Computed values

At the DFT (PBEsol) level, Y₂PdAg intermetallic (P4/mmm, No. 123) (-2% (110) biaxial strain) shows a volume of 21.4 Å³ per atom.
At the DFT-LDA level, TiIrCu2 (P4/mmm) shows a volume of 12.7 Å³ per atom.